First-principles data

We ran r²SCAN on Li2NbO3 (space group C2/m) and found that its CBM effective mass is 2.20 m_e.